Simulation summary

We ran r2SCAN with HSE06 band edges on interstitial H in Cu3PSe2S2 in Pmn21 (in the growth that favours it most) and found that its formation energy with Fermi level at valence band top (charge +1) is 1.08 eV, its formation energy with Fermi level at valence band top (charge 0) is 2.10 eV and its formation energy with Fermi level at valence band top (charge -1) is 2.49 eV. When Bi_i in rhombohedral bismuth selenide in R-3m, No. 166 is calculated with hybrid DFT (HSE06) (remark: further charges may be stable), the transition level above valence band (+3/+2) is 0.78 eV, the transition level below conduction band (+3/+2) is 0.01 eV, the transition level above valence band (+2/+1) is 0.79 eV, the transition level below conduction band (+2/+1) is 0.00 eV, the transition level above valence band (+1/0) is 0.79 eV and the transition level below conduction band (+1/0) is 0.00 eV.